{"compound": "CH₃CH(CH₂)CH₃ adlayer on the Al-terminated γ-TiAl(110) surface", "system": "cell cross-section 1.37 nm^2", "method": "optB88-vdW//rev-vdW-DF2", "remark": "not checked against measurements; the surface itself rearranges; at best metastable in rev-vdW-DF2", "average formation energy per adsorbate at a coverage of 5.8 nm⁻², relative to gas-phase CH₄ and H₂ [eV]": 2.71}
{"compound": "hcp Ru", "space_group": "P63/mmc", "system": "interstitial O, in the lowest form on its migration path", "method": "RPBE", "remark": "the same calculation in PBEsol missed its lab check", "P_min, lowest principal value of the elastic dipole tensor Pij (P > 0 for expansion) [eV]": 17.5, "P2, elastic dipole tensor eigenvalue with P1 ≤ P2 ≤ P3 (positive for expansion) [eV]": 17.5, "elastic dipole tensor, max. principal value (> 0 for expansion) [eV]": 30.3}
{"compound": "diamond cubic Si", "space_group": "Fd-3m", "system": "N on Si's site next to Zn on Si's site, charge -1, atom: N with 3 Si at 1.86 Å, part of the defect", "method": "r2SCAN ΔSCF", "remark": "such values missed their lab check; one k-point can split like atoms by about 0.3 eV", "ΔEB(N 1s) relative to N_Si (q = -1) [eV]": 0.58, "initial-state contribution to the N 1s core-level shift relative to substitutional N on the Si site in charge state -1 [eV]": 0.56, "final-state screening term in ΔEB(N 1s) relative to N_Si(q = -1) [eV]": 0.02}
{"compound": "InGaZnO₄ (amorphous)", "system": "H that isn't a hydroxyl's at interstitial H (charge 0; with a neutral H atom or a hole on O)", "method": "LAK on r2SCAN geometries", "remark": "a learned potential made the glass; such forms are almost never the stable ones; some sites aren't minima in HSE06; most sites ionize in HSE06", "mean ¹H A_iso over 17 sites [MHz]": 856, "A_iso(¹H) (min. of 17 sites) [MHz]": 378, "highest isotropic hyperfine constant a_iso of ¹H across 17 sites [MHz]": 1131, "spread (1 s.d.) of the isotropic hyperfine constant a_iso of ¹H among 17 sites [MHz]": 238, "isotropic ¹H hyperfine coupling (mean over the 4 sites where it's bonded to 1 In and 1 Zn) [MHz]": 616, "isotropic ¹H hyperfine coupling (mean over the 9 sites where it's bonded to 1 Zn) [MHz]": 1034}
{"compound": "α-cristobalite SiO2(101) with 4.9 single silanols per nm²", "system": "surface O atom (bonded to Si, and to W of the adsorbate; 0.1 Å above the adsorbate-free surface's top heavy atom) beside the adsorbed product of the step O-WF5* + BEt3 → O-WEtF4* + BEt2F (earlier: WF6 binds at O-H and loses F as HF), coverage 0.61 per nm²", "method": "r2SCAN ΔSCF on r2SCAN+rVV10 geometries", "remark": "its lab check passed, but had no case like this; the product may have lower forms", "oxygen 1s ionisation energy referred to the adsorbate-free surface's vacuum level after calibration against a single measured line [eV]": 538.41, "O 1s BE shift from the substrate signal [eV]": 0.43, "initial-state O 1s chemical shift referenced to the substrate signal [eV]": 1.24, "relaxation contribution to the O 1s chemical shift with respect to the substrate peak [eV]": -0.81}
{"compound": "the aqueous cleavage of the Si-Si bond of Si(OH)-Si under the dimer of a nine-atom cage cut from Si(100) and capped with H (a cluster model of silicon) by F⁻", "system": "3 further explicit waters, etchant at 1 mol/L, associative path", "method": "r2SCAN-D4/SMD//B3LYP-D4", "remark": "this method missed its lab check", "Gibbs free energy of the reactant complex relative to the separated reactants at 25 °C [kJ mol⁻¹]": 11.4, "G(TS1) − G(separated reactants) for Si–F formation at 25 °C [kJ mol⁻¹]": 33.8, "Gibbs energy change from the separated reactants to the first intermediate (adduct) at 25 °C [kJ mol⁻¹]": 24.5, "relative Gibbs energy of TS2 (Si-Si cleavage, 25 °C, separated reactants = 0) [kJ mol⁻¹]": 52.8, "Gibbs free energy of the second intermediate (bond cleaved, new group on the central atom) relative to the separated reactants at 25 °C [kJ mol⁻¹]": 44.0, "G(TS3, H transfer) − G(isolated reactants) at 25 °C [kJ mol⁻¹]": 37.4}
{"compound": "clean (100) facet of TiN", "system": "ordered monolayer of the phosphonic acid C8H19O3P (R-PO(OH)2 → RPO3H* + ½ H2, R = octyl), packing density 3.74 molecules/nm², 1 per supercell", "method": "BEEF-vdW on rev-vdW-DF2 geometries", "remark": "this kind of calculation missed its lab check; such changes were mostly too negative", "change in work function after coating (Δφ) [eV]": 0.52}
{"compound": "alpha-Al₂O₃", "system": "Sb-on-Al substitution, in the q = +2 charge state", "method": "r2SCAN + T-matrix", "remark": "not checked against measurements; the defect's scattering is probably a little low; a weak resonance can come from the cell's size", "frequency of resonant phonon scattering [THz]": 4.9}